{"compound": "V2AuC", "space_group": "R-3m", "method": "r²SCAN", "imaginary part of the dielectric constant due to interband transitions at 3 eV": 12, "imaginary part of the dielectric constant due to interband transitions at 5 eV": 13}